Simulation summary

PBEsol gives a V adatom on Pd(111) (remark: functionals disagree on its spin) a nearest Pd neighbor distance at the minimum-energy binding site of 2.19 Å, a height h at the preferred adsorption site, above the top atom of the clean surface of 1.35 Å, a Bader charge in the ground-state adsorption site of 1.04 e, an absolute Hirshfeld spin moment of the adatom at its most stable site of 0.00 μ_B and an E(hcp) − E(fcc) of -0.021 eV.